Computed values

formula	symmetry	method	formation energy from the elements [eV/atom]	lab value
L12 Ni3Sn	-	DFT-PBE	-0.2	Ni3Sn (MgCd3 type, P63/mmc): formation enthalpy -24.6 kcal/mol, or -0.267 eV/atom (298 K)
MgZnGe2Te4	P3m1	r2SCAN+rVV10	-0.3	-
Li2MoF5	I4/m	r2SCAN+U	-2.9	-
Na2RuONBr5	Pmn21	r2SCAN+rVV10	-0.9	-
ordered In0.5Al0.5Te	I4/mcm	rev-vdW-DF2	-0.4	-
chalcopyrite CdGeAs2	I-42d	r2SCAN+rVV10	-0.1	formation enthalpy -64.8 kJ/mol
Hg3(BO3)Cl	R3m	r2SCAN+rVV10	-1.1	-
parkerite-type Rh3Bi2Se2	-	DFT (r2SCAN)	-0.4	-
YH3	I4/mmm	DFT (r2SCAN)	-0.6	YH3 (hexagonal, P-3c1): formation enthalpy -265.7 kJ/mol (298 K)
Sr(ClO2)2	Cm	DFT (r2SCAN)	-0.8	-
CaCu2CdZn2	Cmmm	DFT (r2SCAN)	-0.2	-
Cu2P2SeS	Cc	DFT (r2SCAN)	-0.2	-